Calculated properties

With r2SCAN, we obtain for the point defect Mn_Co in Y2CoNiB2N2 in P-4m2 (1 out of 4) a lattice parameter a of 3.470 Å, a lattice parameter c of 7.499 Å, a mean dopant-site bond length (CN = 4) of 2.058 Å and a per-atom volume change ΔV/V0 of 0.384 %.
Calculations on the point defect P_N (site 1 of 3) in ordered ZnSn0.5Ge0.5N2 in Pmn21 (1 out of 16) with r2SCAN yield a lattice parameter a of 6.537 Å, a cell parameter along the b axis of 5.787 Å, a lattice parameter c of 5.400 Å, a mean dopant-site bond length (CN = 4) of 2.284 Å and a per-atom volume change ΔV/V0 of 3.502 %.
With r2SCAN, we obtain for the point defect Bi_P in Ca5SbP2 in Fmmm (1 out of 8) a lattice parameter a of 11.36 Å, a cell parameter along the b axis of 11.32 Å, a lattice parameter c of 13.81 Å, a mean dopant-site bond length (CN = 8) of 3.122 Å and a per-atom volume change ΔV/V0 of 2.583 %.
Calculations on the point defect Mg_Sn in stannic sulfide in Fd-3m (6.25% Mg-doped) with r2SCAN yield a lattice parameter a of 10.45 Å, a mean dopant-site bond length (CN = 6) of 2.606 Å and a per-atom volume change ΔV/V0 of 0.240 %.
With r2SCAN, we obtain for the point defect Ga_Zn (14-fold site) in Rh3NiZn4 intermetallic in P4/mmm (12.5% Ga-doped) a lattice parameter a of 2.969 Å, a lattice parameter c of 11.71 Å, a mean dopant-site bond length (CN = 14) of 2.703 Å and a per-atom volume change ΔV/V0 of 0.255 %.
With r2SCAN, we obtain for Rh4Co intermetallic in R-3m a lattice parameter a of 2.668 Å, a lattice parameter c of 32.32 Å, a density of 11.76 g/cm^3, an avg. NN distance rNN of 2.611 Å and a minimum interatomic distance of 2.574 Å.
With HSE06, we obtain for the point defect Ag_Zr in polar orthorhombic zirconium oxide (1 out of 8) a lattice parameter a of 5.269 Å, a cell parameter along the b axis of 5.058 Å, a lattice parameter c of 5.109 Å, a mean dopant-site bond length (CN = 7) of 2.304 Å and a per-atom volume change ΔV/V0 of 0.386 %.
Calculations on BaCoSeSO8 in Cm with r2SCAN (remark: doubtful: two programs disagree under PBEsol) yield a lattice parameter a of 8.182 Å, a lattice parameter c of 7.840 Å and a ∠(a, c) of the conventional cell of 96.29 °.
With r2SCAN, we obtain for the point defect Zn_Al (site 4 of 4) in gallium aluminum arsenide GaAl2As3 in Pm (25% Zn-doped) a lattice parameter a of 6.933 Å, a cell parameter along the b axis of 3.984 Å, a lattice parameter c of 9.872 Å, a mean dopant-site bond length (CN = 4) of 2.455 Å and a per-atom volume change ΔV/V0 of -0.474 %.
Calculations on BaCaZn intermetallic in I4mm with r2SCAN yield a lattice parameter a of 3.927 Å, a lattice parameter c of 14.11 Å, a density of 3.705 g/cm^3, an avg. NN distance rNN of 3.285 Å and a minimum interatomic distance of 3.175 Å.
Calculations on the point defect N_O (next to 2 Al, 1 Fe and 1 Mg) in magnesium iron aluminum oxide MgFeAlO4 in Imma (1 out of 16) with r2SCAN yield a lattice parameter a of 5.783 Å, a cell parameter along the b axis of 5.827 Å, a lattice parameter c of 8.220 Å, a mean dopant-site bond length (CN = 4) of 2.017 Å and a per-atom volume change ΔV/V0 of 0.499 %.
With r2SCAN, we obtain for SrTiF5 in C2/c a lattice parameter a of 6.800 Å, a cell parameter along the b axis of 7.229 Å and a lattice parameter c of 7.584 Å.
Calculations on ordered In0.6Ga0.4Sb in Cm with r2SCAN yield a lattice parameter a of 7.808 Å, a cell parameter along the b axis of 22.62 Å and a lattice parameter c of 4.524 Å.
With r2SCAN, we obtain for the point defect Ga_Sb in magnesium palladium antimonide Mg3Pd4Sb in R-3m (1 out of 4) a lattice parameter a of 4.500 Å, a lattice parameter c of 22.04 Å, a mean dopant-site bond length (CN = 8) of 2.670 Å and a per-atom volume change ΔV/V0 of -1.654 %.
Calculations on As substituting for S (site 3 of 3) in La3AgSnS7 in P63 (1 in 28) with r2SCAN yield a lattice parameter a of 10.48 Å, a lattice parameter c of 6.073 Å, a mean separation between the doped site and its nearest neighbour (NN) of 2.509 Å and a per-atom volume change ΔV/V0 of 0.519 %.
With r2SCAN, we obtain for ordered In0.25Ga0.5Al0.25Sb in I-4 a lattice parameter a of 6.263 Å and a lattice parameter c of 12.45 Å.